Relaxed structures from a DFT study of a free-standing (110) film of 6 cation layers cut from rutile (P42/mnm) SnO2; 2×1 cell, bare, doped with 1 Zn for Sn and 1 O vacancy per 43 Å² cell

They can include metastable forms, forms that only their symmetry keeps from distorting, and reference structures, such as a clean host or a free molecule. Many lattices were held, and may come from another functional. Learned potentials proposed many of the starting structures, and made any amorphous part.

A film (47 O, 23 Sn and 1 Zn atoms), relaxed in r2SCAN+rVV10:
71
Lattice="6.4011 0 0 0 6.7145 0 0 0 33.5" pbc="T T F"
O 3.197 3.346 7.013
O 6.397 3.346 7.013
O 1.596 1.243 8.248
O 4.797 1.243 8.248
Sn 1.596 3.353 8.179
Sn 4.797 3.353 8.179
O 1.596 5.465 8.237
O 4.797 5.465 8.237
Sn 3.197 6.711 8.507
Sn 6.397 6.711 8.507
O 3.197 3.359 9.634
O 6.397 3.359 9.633
O 3.197 6.712 10.493
O 6.398 6.712 10.493
O 1.597 2.04 11.736
O 4.797 2.04 11.736
Sn 3.197 3.358 11.666
Sn 6.398 3.358 11.665
O 1.597 4.675 11.738
O 4.797 4.675 11.738
Sn 1.597 0 11.823
Sn 4.797 0 11.823
O 3.197 0.002 13.091
O 6.398 0.002 13.089
O 3.197 3.36 13.755
O 6.398 3.36 13.754
Sn 3.197 0.004 15.141
Sn 6.398 0.004 15.137
O 1.597 1.305 15.109
O 4.798 1.305 15.109
Sn 1.596 3.361 15.062
Sn 4.8 3.361 15.062
O 1.597 5.416 15.111
O 4.798 5.416 15.111
O 3.198 3.361 16.377
O 6.398 3.361 16.385
O 3.198 0.007 17.18
O 6.399 0.007 17.174
Sn 3.198 3.364 18.43
Sn 1.591 0.007 18.475
Sn 4.805 0.007 18.475
O 1.597 2.058 18.453
O 4.799 2.058 18.453
Sn 6.399 3.364 18.451
O 1.597 4.67 18.45
O 4.799 4.67 18.45
O 3.198 0.007 19.766
O 6.399 0.007 19.787
O 3.198 3.368 20.485
O 6.399 3.368 20.514
Sn 3.199 0.01 21.79
O 1.586 1.307 21.84
O 4.812 1.307 21.839
Sn 1.617 3.367 21.82
Sn 4.78 3.367 21.82
O 1.586 5.428 21.843
O 4.811 5.428 21.843
Sn 6.399 0.01 21.858
O 3.199 3.367 23.117
O 6.399 3.369 23.102
O 3.199 0.016 23.808
O 6.399 0.016 24.021
Zn 3.199 3.37 25.118
Sn 6.399 3.374 25.113
Sn 1.706 0.016 25.18
Sn 4.691 0.016 25.18
O 1.514 2.05 25.423
O 4.884 2.05 25.424
O 1.515 4.697 25.422
O 4.883 4.696 25.422
O 3.199 0.019 26.487

A film (47 O, 23 Sn and 1 Zn atoms), relaxed in r2SCAN+rVV10:
71
Lattice="6.4011 0 0 0 6.7145 0 0 0 33.5" pbc="T T F"
O 0.002 3.33 6.987
O 3.202 3.33 6.987
O 1.602 1.227 8.222
O 4.802 1.227 8.222
Sn 1.602 3.337 8.154
Sn 4.803 3.337 8.154
O 1.602 5.449 8.213
O 4.803 5.449 8.213
Sn 0.002 6.695 8.482
Sn 3.202 6.695 8.482
O 0.002 3.344 9.608
O 3.202 3.344 9.609
O 0.001 6.699 10.469
O 3.202 6.698 10.469
Sn 0.001 3.345 11.641
Sn 3.202 3.345 11.641
O 1.602 2.027 11.712
O 4.802 2.027 11.713
O 1.602 4.662 11.713
O 4.802 4.662 11.713
Sn 1.601 6.702 11.799
Sn 4.803 6.702 11.799
O 0.001 6.704 13.068
O 3.202 6.704 13.066
O 0.001 3.351 13.729
O 3.202 3.351 13.73
Sn 1.6 3.353 15.037
Sn 4.803 3.353 15.037
O 1.602 1.297 15.085
O 4.801 1.297 15.085
O 1.602 5.409 15.089
O 4.801 5.409 15.089
Sn 0.001 6.71 15.121
Sn 3.202 6.71 15.114
O 0.001 3.354 16.357
O 3.202 3.353 16.355
O 0.001 0.002 17.158
O 3.201 0.003 17.153
O 1.597 2.054 18.429
O 4.805 2.054 18.429
Sn 0.001 3.36 18.421
Sn 3.201 3.36 18.408
O 1.598 4.666 18.424
O 4.805 4.666 18.424
Sn 1.609 0.003 18.455
Sn 4.794 0.003 18.455
O 0.001 0.002 19.743
O 3.201 0.003 19.772
O 3.201 3.366 20.448
O 0.001 3.366 20.497
Sn 0.001 0.008 21.763
O 1.612 1.301 21.824
O 4.791 1.301 21.824
Sn 1.622 3.365 21.794
Sn 4.781 3.365 21.794
O 1.612 5.429 21.829
O 4.791 5.429 21.829
Sn 3.202 0.008 21.851
O 0.001 3.366 23.097
O 3.201 3.365 23.051
O 0.001 0.014 23.78
O 3.202 0.014 24.075
Zn 3.202 3.37 25.02
Sn 0.001 3.37 25.124
Sn 1.472 0.014 25.171
Sn 4.932 0.014 25.171
O 1.597 2.066 25.34
O 4.806 2.066 25.339
O 1.597 4.676 25.337
O 4.807 4.676 25.338
O 0.001 0.016 26.513

A film (47 O, 23 Sn and 1 Zn atoms), relaxed in r2SCAN+rVV10:
71
Lattice="6.4011 0 0 0 6.7145 0 0 0 33.5" pbc="T T F"
O 0.017 3.309 7.012
O 3.218 3.309 7.012
O 1.618 1.196 8.246
O 4.818 1.196 8.247
Sn 1.617 3.307 8.178
Sn 4.818 3.307 8.179
O 1.618 5.418 8.256
O 4.818 5.418 8.257
Sn 0.018 6.665 8.518
Sn 3.218 6.665 8.518
O 0.018 3.303 9.632
O 3.218 3.303 9.632
O 0.019 6.672 10.504
O 3.218 6.672 10.504
O 1.618 1.994 11.746
O 4.819 1.993 11.743
Sn 0.018 3.311 11.662
Sn 3.219 3.311 11.662
O 1.618 4.629 11.734
O 4.819 4.629 11.731
Sn 1.618 6.668 11.836
Sn 4.819 6.668 11.834
O 0.017 6.661 13.103
O 3.22 6.661 13.103
O 0.016 3.322 13.749
O 3.221 3.321 13.749
O 1.619 1.258 15.102
O 4.819 1.257 15.111
Sn 1.619 3.314 15.05
Sn 4.819 3.314 15.057
O 1.619 5.371 15.129
O 4.819 5.372 15.135
Sn 0.02 6.674 15.156
Sn 3.218 6.674 15.156
O 0.022 3.298 16.366
O 3.216 3.298 16.366
O 0.026 6.71 17.201
O 3.212 6.709 17.201
O 4.82 2.02 18.449
Sn 0.015 3.337 18.417
Sn 3.223 3.338 18.417
O 1.619 4.648 18.385
O 4.82 4.654 18.364
O 1.619 2.009 18.474
Sn 1.619 6.68 18.503
Sn 4.82 6.693 18.48
O 3.246 6.65 19.839
O 6.394 6.65 19.839
O 0.008 3.427 20.424
O 3.231 3.428 20.424
Zn 4.819 3.194 21.615
Sn 1.619 3.511 21.648
O 4.82 1.165 21.806
O 1.62 1.458 21.848
O 1.62 5.541 21.76
Sn 0.104 0.157 21.878
Sn 3.135 0.157 21.878
O 3.252 3.548 22.93
O 6.388 3.548 22.931
O 3.25 6.605 23.858
O 6.391 6.605 23.858
Sn 0.014 3.396 24.883
Sn 3.226 3.396 24.883
O 1.621 2.105 25.059
O 4.821 2.112 25.095
Sn 1.62 0.009 25.343
Sn 4.821 0.018 25.343
O 1.62 4.611 25.331
O 4.821 4.616 25.345
O 0.023 0.105 26.488
O 3.218 0.105 26.488

A film (47 O, 23 Sn and 1 Zn atoms), relaxed in r2SCAN+rVV10:
71
Lattice="6.4011 0 0 0 6.7145 0 0 0 33.9" pbc="T T F"
O 0.009 3.347 6.997
O 3.21 3.347 6.997
O 1.609 1.241 8.24
O 4.81 1.241 8.24
Sn 1.609 3.352 8.164
Sn 4.81 3.352 8.164
O 1.609 5.463 8.235
O 4.81 5.463 8.235
Sn 0.009 6.709 8.505
Sn 3.21 6.709 8.506
O 0.009 3.355 9.617
O 3.21 3.355 9.617
O 0.009 6.711 10.491
O 3.21 6.711 10.492
Sn 0.009 3.355 11.647
Sn 3.21 3.355 11.647
O 1.61 2.038 11.724
O 4.81 2.038 11.724
O 1.61 4.672 11.723
O 4.81 4.672 11.723
Sn 1.609 6.712 11.823
Sn 4.811 6.712 11.823
O 0.009 6.712 13.09
O 3.21 6.712 13.088
O 0.009 3.357 13.733
O 3.21 3.357 13.735
Sn 1.609 3.357 15.036
Sn 4.81 3.357 15.036
Sn 0.009 0 15.148
Sn 3.21 0 15.138
O 1.606 1.303 15.098
O 4.813 1.303 15.098
O 1.606 5.411 15.1
O 4.813 5.411 15.1
O 0.009 3.357 16.356
O 3.21 3.357 16.36
O 0.009 0.003 17.195
O 3.21 0.003 17.159
Sn 0.01 3.36 18.403
Sn 3.21 3.36 18.41
Sn 1.619 0.003 18.497
Sn 4.801 0.002 18.497
O 1.607 2.063 18.458
O 4.813 2.063 18.458
O 1.607 4.656 18.455
O 4.813 4.656 18.455
O 3.21 0.002 19.739
O 0.01 0.003 19.812
O 0.01 3.363 20.49
O 3.211 3.363 20.502
Zn 3.209 0.005 21.673
Sn 1.609 3.364 21.756
Sn 4.812 3.363 21.756
Sn 0.01 0.006 21.877
O 1.598 1.326 22.027
O 4.823 1.326 22.028
O 1.597 5.401 22.029
O 4.823 5.401 22.03
O 0.011 3.363 23.151
O 3.211 3.364 23.162
O 0.013 0.012 24.161
Sn 0.013 3.37 25.065
Sn 3.214 3.37 25.088
O 1.613 2.11 25.471
O 4.814 2.11 25.471
O 1.613 4.631 25.469
O 4.814 4.631 25.47
Sn 1.459 0.014 25.577
Sn 4.968 0.014 25.577
O 3.214 0.014 26.35
O 0.013 0.018 26.903

A film (47 O, 23 Sn and 1 Zn atoms), relaxed in r2SCAN+rVV10:
71
Lattice="6.4011 0 0 0 6.7145 0 0 0 33.5" pbc="T T F"
O 0 3.315 6.988
O 3.201 3.315 6.988
O 1.601 1.203 8.239
O 4.801 1.203 8.241
Sn 1.601 3.314 8.154
Sn 4.801 3.314 8.155
O 1.601 5.424 8.25
O 4.801 5.424 8.252
Sn 0.001 6.672 8.52
Sn 3.201 6.672 8.518
O 0.001 3.311 9.608
O 3.2 3.311 9.608
O 0.002 6.685 10.505
O 3.2 6.684 10.504
Sn 0 3.324 11.633
Sn 3.202 3.324 11.634
O 1.601 2.007 11.733
O 4.802 2.007 11.729
O 1.601 4.641 11.715
O 4.802 4.641 11.71
Sn 1.603 6.681 11.841
Sn 4.8 6.681 11.837
O 3.203 6.674 13.11
O 6.4 6.674 13.104
O 3.205 3.343 13.717
O 6.398 3.342 13.719
Sn 1.602 3.335 15.006
Sn 4.802 3.337 15.018
O 1.604 1.283 15.085
O 4.799 1.282 15.104
O 1.603 5.388 15.121
O 4.8 5.39 15.131
Sn 0.002 6.696 15.16
Sn 3.199 6.695 15.18
O 0.009 3.317 16.33
O 3.195 3.319 16.327
O 0.014 0.023 17.188
O 3.185 0.018 17.231
Sn 3.208 3.364 18.356
Sn 6.4 3.358 18.361
O 1.604 4.65 18.435
O 4.803 4.662 18.35
O 1.609 2.063 18.501
O 4.799 2.06 18.465
Sn 4.819 6.713 18.517
Sn 1.573 6.708 18.565
O 3.223 6.674 19.844
O 6.369 6.688 19.824
O 6.353 3.444 20.428
O 3.282 3.457 20.431
Sn 4.826 3.058 21.672
Sn 1.614 3.523 21.669
O 1.583 5.49 21.728
O 4.77 1.111 21.835
O 1.584 1.53 21.848
Zn 0.083 0.123 21.922
Sn 3.011 0.155 21.886
O 3.317 3.584 22.966
O 6.324 3.56 22.963
O 3.228 6.542 23.842
O 6.387 6.558 23.894
O 1.617 2.137 24.983
O 4.806 2.126 25.022
Sn 0.002 3.402 24.959
Sn 3.221 3.412 24.969
Sn 1.572 0.027 25.29
Sn 4.84 0.025 25.306
O 1.608 4.608 25.375
O 4.814 4.604 25.458
O 3.2 0.168 26.416
O 0.014 0.207 26.512

A film (47 O, 23 Sn and 1 Zn atoms), relaxed in r2SCAN+rVV10:
71
Lattice="6.4011 0 0 0 6.7145 0 0 0 33.5" pbc="T T F"
O 0.02 3.341 6.999
O 3.215 3.342 7.001
O 1.614 1.183 8.226
O 4.821 1.181 8.203
Sn 1.617 3.298 8.168
Sn 4.819 3.296 8.16
O 1.614 5.404 8.343
O 4.821 5.401 8.338
Sn 3.22 6.662 8.544
Sn 0.015 6.664 8.577
O 0.011 3.238 9.616
O 3.225 3.239 9.62
O 3.229 0.025 10.523
O 0.001 0.018 10.565
Sn 0.023 3.33 11.633
Sn 3.216 3.327 11.638
O 1.618 4.647 11.63
O 4.821 4.636 11.714
O 1.615 2.018 11.817
O 4.825 2.021 11.843
Sn 1.636 6.682 11.87
Sn 4.789 6.678 11.91
O 3.188 6.622 13.15
O 0.036 6.61 13.155
O 0.092 3.468 13.735
O 3.171 3.465 13.732
Sn 1.641 3.074 14.996
Sn 4.829 3.525 15.01
O 1.581 1.102 15.099
O 4.786 1.52 15.088
O 4.818 5.503 15.115
Zn 3.302 0.14 15.177
Sn 6.223 0.186 15.161
O 0.115 3.502 16.293
O 3.15 3.498 16.292
O 0.033 6.674 17.147
O 3.199 6.689 17.165
O 1.616 2.082 18.342
O 4.828 2.085 18.3
Sn 3.216 3.387 18.348
Sn 4.793 0.018 18.447
Sn 0.028 3.392 18.358
O 4.823 4.671 18.397
Sn 1.64 0.025 18.471
O 1.62 4.683 18.474
O 0.008 0.052 19.747
O 3.229 0.058 19.792
O 0.013 3.337 20.406
O 3.228 3.335 20.402
Sn 1.621 3.369 21.669
Sn 4.821 3.367 21.682
O 1.618 5.409 21.744
Sn 0.019 0.011 21.843
O 1.617 1.33 21.794
O 4.823 1.33 21.81
O 4.822 5.407 21.753
Sn 3.221 0.012 21.86
O 0.024 3.39 23.005
O 3.217 3.389 23.004
O 0.022 6.695 23.877
O 3.219 6.695 23.883
Sn 0.021 3.367 24.99
Sn 3.22 3.367 24.991
O 1.62 2.116 25.231
O 4.821 2.116 25.227
Sn 1.619 0.007 25.334
Sn 4.822 0.007 25.332
O 1.621 4.609 25.287
O 4.821 4.609 25.282
O 0.019 0.03 26.501
O 3.222 0.03 26.499
